Calculated properties

crystal; symmetry; method; remark; result
ZrGe5N8; R-3m; PET-MAD-S 1.6+D3(BJ) (machine-learned potential); without LO-TO splitting; highest zone-center phonon 885 cm-1
SrRuP; P4/nmm; r2SCAN; -; density of states within about 0.4 eV of the Fermi level 0.510 states/eV per atom
trigonal Pb2CdI6; P-31m, trigonal; PET-OMAD-S+D3(BJ) (machine-learned potential); -; formation energy -0.90 eV/atom
Ta6NiPt3; Amm2; OFR2; doubtful: it includes the strain energy of another functional's geometry; energy of mixing from Ta3Ni2 and Ta3Pt2 in the I4/mmm structure 1.427 meV/atom
CaAgAs; F-43m; r²SCAN+D3(BJ); -; calculated band gap 0.15 eV
tetragonal Ru3Al5; I4mm, tetragonal; r2SCAN; -; calculated band gap 0.00 eV
NbPd2Pt; P4/mmm; revTPSS; -; "density of states within about 0.2 eV of the Fermi level 1.471 states/eV per atom; mean Fermi velocity 2.326 10⁵ m/s"
trigonal TiMo2AlN4; P3m1, trigonal; HSE06; doubtful: it includes the strain energy of another functional's geometry; formation energy -0.74 eV/atom